{"compound": "hexagonal CoHfB", "space_group": "P-62m, #189", "method": "GGA-PBE", "density of states within about 0.2 eV of the Fermi level [states/eV per atom]": 0.339}
{"compound": "NiAs-type NiBi", "space_group": "P63/mmc", "system": "-1.6% biaxial strain in the (11-20) plane", "method": "GGA-PBEsol", "density of states within about 0.2 eV of the Fermi level [states/eV per atom]": 0.621, "energy relative to the unstrained cell [meV/atom]": 4.706, "mean in-plane stress, positive in tension [GPa]": -2.556}
{"compound": "NbS2", "space_group": "P-3m1", "method": "GGA-PBEsol", "density of states within about 0.2 eV of the Fermi level [states/eV per atom]": 0.539, "mean Fermi velocity [10⁵ m/s]": 4.878}
{"compound": "orthorhombic Nb₂AsP", "space_group": "Imm2, #44", "system": "ε_biax = +1% in the (001) plane", "method": "SCAN", "remark": "doubtful", "density of states within about 0.2 eV of the Fermi level [states/eV per atom]": 0.164}
{"compound": "trigonal MoNbS₃Se", "space_group": "P3m1, #156", "system": "under an applied pressure of 0.5 GPa", "method": "r²SCAN", "density of states within about 0.2 eV of the Fermi level [states/eV per atom]": 0.436}
{"compound": "tetragonal HfCr₂CN₂", "space_group": "I4/mmm, #139", "system": "under +4.5% shear between [110] and [001]", "method": "GGA-PBE", "remark": "not the ground state", "density of states within about 0.2 eV of the Fermi level [states/eV per atom]": 0.570, "spin polarisation near the Fermi level [%]": 59.22, "largest spin moment on one atom [μB]": 2.501, "energy relative to the unstrained cell [meV/atom]": 8.219, "shear stress [GPa]": 5.537}
{"compound": "tetragonal GeY₂O₄", "space_group": "I4/mmm, #139", "method": "r²SCAN", "density of states within about 0.2 eV of the Fermi level [states/eV per atom]": 0.262}
{"compound": "WTi3Si4", "space_group": "Pm", "system": "+1% uniaxial strain along [100], other dimensions held", "method": "GGA-PBEsol", "density of states within about 0.2 eV of the Fermi level [states/eV per atom]": 0.566, "energy relative to the unstrained cell [meV/atom]": 1.424, "uniaxial stress, positive in tension [GPa]": 3.378}
{"compound": "tetragonal ZnCdSn₂O₄", "space_group": "P4/mmm, #123", "method": "DFT-LDA", "density of states within about 0.2 eV of the Fermi level [states/eV per atom]": 0.163, "shear modulus (Hill average) [GPa]": 41.35, "Young's modulus (Hill average) [GPa]": 112.9, "elastic constant C11 [GPa]": 220.7, "elastic constant C12 [GPa]": 102.0, "elastic constant C13 [GPa]": 98.95}
{"compound": "tetragonal TaBiPb₂O₆", "space_group": "P4/mmm, #123", "system": "under an applied pressure of 12 GPa", "method": "revTPSS", "density of states within about 0.2 eV of the Fermi level [states/eV per atom]": 0.203}
{"compound": "Au2MnSnS4", "space_group": "I-42m", "method": "GGA-PBEsol", "density of states within about 0.2 eV of the Fermi level [states/eV per atom]": 0.248, "spin polarisation near the Fermi level [%]": 20.66, "largest spin moment on one atom [μB]": 3.806}
{"compound": "hexagonal ScBN₂", "space_group": "P-6m2, #187", "system": "keeping the AlBN₂ lattice", "method": "DFT-LDA", "density of states within about 0.2 eV of the Fermi level [states/eV per atom]": 0.418, "mean Fermi velocity [10⁵ m/s]": 2.866}